amorphous oxide with a metal composition of In:Ga:Zn = 1:2:1, Ga atom (with a share of the trapped electrons; neighbours O at 1.83, 1.83 and 1.96 Å; nearest metal In at 2.63 Å; 1.67 Å from the defect) at an O vacancy with one H 3.9 Å away (charge -1; as H on metal; the missing O was bonded to 1 In and 2 Ga; the metals nearest to the vacant site are In at 1.4 Å, Ga at 1.7 Å, Zn at 2.2 Å, Ga at 2.8 Å and Zn at 3.6 Å) by HSE06 ΔSCF on r2SCAN geometries (remark: not checked against measurements; a learned potential made the glass; metals trap two of the electrons, and in HSE06 such forms are almost never as stable as charge +1; without the cell's charged background, about 0.2 eV higher per unit of positive charge) → Ga 2p chemical shift in binding energy, referenced to the average of all Ga sites in the defect-free film -0.52 eV
(0001) Al₀.₂₅Ga₀.₇₅N capped with Al₂O₃, Ga atom (bonded to 3 N at 1.94 to 1.97 Å and 1 S at 2.27 Å; bonded to the added S; 1.5 Å into the Al0.25Ga0.75N from the interface at the N face (000-1) of Al0.25Ga0.75N) at an N dangling bond (backed by three Ga) with S in place of the N (charge 0; 0.5 Å into the Al0.25Ga0.75N from the interface at the N face (000-1) of Al0.25Ga0.75N) in a stack by r2SCAN ΔSCF on HSE06 geometries (remark: atoms' shifts narrowly missed their lab check; one small model of the interface; the glass has partly ordered) → Ga 2p core-level shift relative to the mean binding energy inside defect-free Al₀.₂₅Ga₀.₇₅N 0.30 eV
GaAs, defect pair of an arsenic antisite on the gallium site and arsenic-site carbon (AsGa–CAs), charge +1, atom: Ga with 1 C at 2.12 Å and 3 As at 2.50 to 2.52 Å, 2.1 Å from the defect by PBEsol ΔSCF on r2SCAN geometries (remark: such values missed their lab check, which had only other elements; one k-point can split like atoms by about 0.3 eV) → change in gallium 2p binding energy from its perfect-crystal value 0.24 eV
amorphous In-Ga oxide (In:Ga = 1:5), Ga atom (with a share of the trapped electrons; neighbours O at 1.87, 1.88 and 1.93 Å; nearest metal Ga at 2.41 Å; 3.5 Å from the defect) at interstitial H (charge -1; as a hydroxyl; nearest metals Ga at 2.3 Å, Ga at 2.5 Å, Ga at 2.6 Å, Ga at 2.7 Å and Ga at 2.9 Å) by LAK ΔSCF on r2SCAN geometries (remark: not checked against measurements; a learned potential made the glass; metals trap two of the electrons, and in HSE06 such forms are almost never as stable as charge +1; includes a lasting rearrangement of the glass; without the cell's charged background, about 0.2 eV higher per unit of positive charge) → Ga 2p chemical shift in binding energy, referenced to the average of all Ga sites in the defect-free film -0.85 eV
monoclinic ZrO2 in P21/c, Ga on Zr's site next to Hf on Zr's site, charge -1, atom: Ga with 6 O at 1.92 to 2.24 Å, part of the defect by r2SCAN ΔSCF (remark: such values missed their lab check, which had only other elements) → ΔEB(Ga 2p) relative to Ga_Zr (q = -1) 0.01 eV, initial-state contribution to the Ga 2p core-level shift relative to substitutional Ga on the Zr site in charge state -1 0.01 eV, final-state contribution to the Ga 2p core-level shift relative to Ga on the Zr site in charge state -1 0.00 eV
β-Ga₂O₃, defect pair of gallium-site lithium and an oxygen vacancy (LiGa–VO), charge 0, on the O site with 3 Ga at 1.84 to 1.94 Å and the Ga site with 4 O at 1.84 to 1.87 Å, atom: Ga with 5 O at 1.89 to 2.03 Å, 2.2 Å from the defect by HSE06 ΔSCF on r2SCAN geometries (remark: such values missed their lab check, which had only other elements) → Ga 2p binding energy shift with respect to the corresponding site in the pristine bulk 0.69 eV, Ga 2p BE shift referenced to the mean over Ga sites in the pristine host 0.64 eV
amorphous ternary oxide containing indium and gallium in a mole ratio of 1 to 2, Ga atom (neighbours O at 1.84, 1.89 and 1.91 Å; H at 1.52 Å; nearest metal Ga at 2.68 Å; 1.52 Å from the defect) at an O vacancy holding one H (charge -1; as H on metal; the missing O was bonded to 2 In and 2 Ga; nearest metals In at 1.8 Å, Ga at 2.0 Å, In at 2.1 Å, Ga at 2.5 Å and Ga at 3.7 Å) by r2SCAN ΔSCF (remark: not checked against measurements; a learned potential made the glass; metals trap two of the electrons, and in HSE06 such forms are almost never as stable as charge +1; without the cell's charged background, about 0.2 eV higher per unit of positive charge) → Ga 2p chemical shift in binding energy, referenced to the average of all Ga sites in the defect-free film -0.11 eV
amorphous ternary oxide containing indium and gallium in a mole ratio of 2 to 1, random atom, defects: none by r2SCAN ΔSCF (remark: not checked against measurements; a learned potential made the glass) → avg. ΔBE(Ga 2p) (16 sites, vs. mean Ga BE of the defect-free film) 0.01 eV, Ga 2p core-level binding energy shift relative to the Ga average in the defect-free film (minimum over 16 sites) -0.67 eV, XPS binding-energy shift of Ga 2p from the gallium average in the defect-free film (highest value among 16 sites) 0.47 eV, intersite spread in the chemical shift of the Ga 2p photoelectron binding energy (1σ, 16 sites) 0.28 eV, mean Ga 2p core-level binding-energy shift over the 7 sites bonded to 4 O (relative to the Ga mean in the defect-free film) 0.08 eV, mean Ga 2p core-level binding-energy shift over the 8 sites bonded to 5 O (relative to the Ga mean in the defect-free film) 0.04 eV
As-terminated In₀.₅Ga₀.₅As(001)/Al₂O₃ heterostructure, Ga atom (bonded to 1 O at 1.81 Å and 3 As at 2.55 to 2.65 Å; bonded to the added O; 2.0 Å into the In0.5Ga0.5As from the interface) at an As dangling bond (backed by one Al, one Ga and one In) with O in place of the As (charge 0; 0.7 Å into the In0.5Ga0.5As from the interface) in a stack by r2SCAN ΔSCF on HSE06 geometries (remark: atoms' shifts narrowly missed their lab check; one small model of the interface; the alloy is an ordered stand-in) → Ga 2p core-level shift relative to the mean binding energy inside defect-free In₀.₅Ga₀.₅As 0.29 eV
rutile GeO₂, defect pair of germanium-site gallium and an oxygen vacancy (GaGe–VO), charge -1, atom: Ga with 5 O at 1.87 to 1.91 Å, part of the defect by r2SCAN ΔSCF (remark: such values missed their lab check, which had only other elements) → ΔEB(Ga 2p) relative to Ga_Ge (q = -1) 0.34 eV, initial-state contribution to the Ga 2p core-level shift relative to substitutional Ga on the Ge site in charge state -1 0.53 eV, final-state contribution to the Ga 2p core-level shift relative to Ga on the Ge site in charge state -1 -0.19 eV
amorphous ternary oxide containing gallium and zinc in a mole ratio of 1 to 1, Ga atom (with a share of the trapped electrons; neighbours O at 1.85, 1.86 and 2.13 Å; nearest metal Ga at 2.41 Å; 2.76 Å from the defect) at interstitial H (charge -1; as a hydroxyl; nearest metals Zn at 2.2 Å, Zn at 2.5 Å, Ga at 2.7 Å, Ga at 2.8 Å and Ga at 3.0 Å) by HSE06 ΔSCF on r2SCAN geometries (remark: not checked against measurements; a learned potential made the glass; metals trap two of the electrons; without the cell's charged background, about 0.2 eV higher per unit of positive charge) → Ga 2p chemical shift in binding energy, referenced to the average of all Ga sites in the defect-free film -0.77 eV
amorphous oxide with a metal composition of In:Ga:Zn = 5:1:6, Ga atom (neighbours O at 1.85, 1.86 and 1.93 Å; H at 1.58 Å; nearest metal In at 3.05 Å; 1.58 Å from the defect) at an O vacancy holding one H (charge +1; as H on metal; the missing O was bonded to 2 In and 1 Ga; nearest metals Ga at 1.8 Å, In at 2.5 Å, In at 2.5 Å, Zn at 3.2 Å and In at 3.6 Å) by LAK ΔSCF on r2SCAN geometries (remark: not checked against measurements; a learned potential made the glass; without the cell's charged background, about 0.2 eV higher per unit of positive charge) → Ga 2p chemical shift in binding energy, referenced to the average of all Ga sites in the defect-free film 0.14 eV
amorphous oxide with a metal composition of In:Ga:Zn = 1:3:2, Ga atom (neighbours O at 1.83, 1.84, 1.85 and 1.85 Å; nearest metal Zn at 2.90 Å; 2.33 Å from the defect) at an O vacancy (charge +2; the missing O was bonded to 1 In, 2 Ga and 1 Zn; nearest metals In at 2.0 Å, Ga at 2.3 Å, Zn at 2.4 Å, Ga at 2.4 Å and In at 2.7 Å) by LAK ΔSCF on r2SCAN geometries (remark: not checked against measurements; a learned potential made the glass; includes a lasting rearrangement of the glass; without the cell's charged background, about 0.2 eV higher per unit of positive charge) → Ga 2p chemical shift in binding energy, referenced to the average of all Ga sites in the defect-free film 0.18 eV
amorphous oxide with a metal composition of In:Ga:Zn = 2:1:3, Ga atom (with a share of the trapped electrons; neighbours O at 1.84, 1.92 and 1.95 Å; nearest metal In at 2.67 Å; 3.8 Å from the defect) at interstitial H (charge -1; as a hydroxyl; nearest metals In at 2.5 Å, In at 2.5 Å, Zn at 2.9 Å, In at 2.9 Å and Zn at 3.0 Å) by HSE06 ΔSCF on r2SCAN geometries (remark: not checked against measurements; a learned potential made the glass; metals trap two of the electrons, and in HSE06 such forms are almost never as stable as charge +1; includes a lasting rearrangement of the glass; without the cell's charged background, about 0.2 eV higher per unit of positive charge) → Ga 2p chemical shift in binding energy, referenced to the average of all Ga sites in the defect-free film -0.42 eV
β-phase Ga₂O₃(2̄01) with an amorphous Al₂O₃ overlayer, Ga atom (bonded to 5 O at 1.90 to 2.08 Å; 2.1 Å from the defect's centre; 7.0 Å into the β-Ga2O3 from the other interface) at an O vacancy (charge 0; 6.0 Å into the β-Ga2O3 from the interface) in a stack by r2SCAN ΔSCF on HSE06 geometries (remark: atoms' shifts narrowly missed their lab check; one small model of the interface; the glass has partly ordered) → Ga 2p core-level shift (CLS) referenced to the same atom in the defect-free cell 0.04 eV
slab of Al₀.₂₅Ga₀.₇₅N with SiO₂-covered polar faces, Ga atom (bonded to 3 N at 1.90 to 1.96 Å and 1 F at 1.99 Å; bonded to the added F; 0.9 Å into the Al0.25Ga0.75N from the interface at the metal face (0001) of Al0.25Ga0.75N) at a Ga dangling bond (backed by three N) with added F (charge 0; 0.2 Å into the Al0.25Ga0.75N from the interface at the metal face (0001) of Al0.25Ga0.75N) in a stack by r2SCAN ΔSCF on HSE06 geometries (remark: atoms' shifts narrowly missed their lab check; one small model of the interface) → Ga 2p core-level shift relative to the mean binding energy inside defect-free Al₀.₂₅Ga₀.₇₅N 0.64 eV
amorphous ternary oxide containing gallium and zinc in a mole ratio of 2 to 1, Ga atom (neighbours O at 1.84, 1.90, 2.04 and 2.18 Å; H at 1.55 Å; nearest metal Ga at 2.85 Å; 1.55 Å from the defect) at an O vacancy holding one H (charge -1; as H on metal; the missing O was bonded to 3 Ga; nearest metals Ga at 1.7 Å, Ga at 1.8 Å, Ga at 2.2 Å, Zn at 2.9 Å and Ga at 3.1 Å) by HSE06 ΔSCF on r2SCAN geometries (remark: not checked against measurements; a learned potential made the glass; metals trap two of the electrons; without the cell's charged background, about 0.2 eV higher per unit of positive charge) → Ga 2p chemical shift in binding energy, referenced to the average of all Ga sites in the defect-free film -0.49 eV
amorphous oxide with a metal composition of In:Ga:Zn = 1:3:6, Ga atom (with a share of the trapped electrons; neighbours O at 1.90, 1.92 and 1.96 Å; nearest metal Zn at 2.43 Å; 3.41 Å from the defect) at interstitial H (charge -1; as a hydroxyl; nearest metals Ga at 2.5 Å, Zn at 2.5 Å, In at 3.0 Å, In at 3.0 Å and Ga at 3.0 Å) by LAK ΔSCF on r2SCAN geometries (remark: not checked against measurements; a learned potential made the glass; it may ionize in a larger cell; metals trap two of the electrons, and in HSE06 such forms are almost never as stable as charge +1; without the cell's charged background, about 0.2 eV higher per unit of positive charge) → Ga 2p chemical shift in binding energy, referenced to the average of all Ga sites in the defect-free film -0.89 eV
amorphous oxide with a metal composition of In:Ga:Zn = 1:4:1, Ga atom (neighbours O at 1.83, 1.85 and 1.86 Å; H at 1.57 Å; nearest metal Zn at 3.01 Å; 1.57 Å from the defect) at an O vacancy with one H 3.1 Å away (charge -1; as H on metal; the missing O was bonded to 3 Ga; the metals nearest to the vacant site are Ga at 1.6 Å, Ga at 2.3 Å, Ga at 2.6 Å, Ga at 3.0 Å and Zn at 3.2 Å) by r2SCAN ΔSCF (remark: not checked against measurements; a learned potential made the glass; it may ionize in a larger cell; metals trap two of the electrons, and in HSE06 such forms are almost never as stable as charge +1; includes a lasting rearrangement of the glass; without the cell's charged background, about 0.2 eV higher per unit of positive charge) → Ga 2p chemical shift in binding energy, referenced to the average of all Ga sites in the defect-free film -0.37 eV
bilayer of a-HfO₂ on top of a-InGaZn₄O₇, Ga atom (bonded to 3 O at 1.92 to 1.99 Å and 1 Hf at 3.13 Å; 1.5 Å from the defect's centre; 0.5 Å into the amorphous InGaZn4O7 from the interface) at an O vacancy (charge 0; 0.6 Å into the amorphous InGaZn4O7 from the interface) in a stack by HSE06 ΔSCF (remark: atoms' shifts narrowly missed their lab check; one small model of the interface) → Ga 2p XPS peak shift toward higher binding energy from the average position inside the amorphous InGaZn₄O₇ before the defect is introduced -1.02 eV
amorphous ternary oxide containing gallium and zinc in a mole ratio of 5 to 1, Ga atom (with a share of the trapped electrons; neighbours O at 1.87, 1.87 and 1.91 Å; nearest metal Ga at 2.41 Å; 1.45 Å from the defect) at an O vacancy (charge 0; the missing O was bonded to 2 Ga and 1 Zn; nearest metals Ga at 1.4 Å, Ga at 1.6 Å, Zn at 2.3 Å, Ga at 2.8 Å and Ga at 3.2 Å) by r2SCAN ΔSCF (remark: not checked against measurements; a learned potential made the glass) → Ga 2p chemical shift in binding energy, referenced to the average of all Ga sites in the defect-free film -0.34 eV
CuAu-I ordered In₀.₅Ga₀.₅As, gallium-site osmium (OsGa), In and Ga in alternate (001) planes (the real alloy is mostly random), charge +1, atom: Ga with 4 As at 2.47 to 2.54 Å, 4.1 Å from the defect by r2SCAN ΔSCF (remark: such values missed their lab check, which had only other elements; one k-point can split like atoms by about 0.3 eV) → change in gallium 2p binding energy from its perfect-crystal value 0.12 eV, initial-state contribution to the Ga 2p core-level shift relative to the perfect crystal 0.17 eV, screening contribution to the Ga 2p binding-energy shift with respect to the pristine crystal -0.05 eV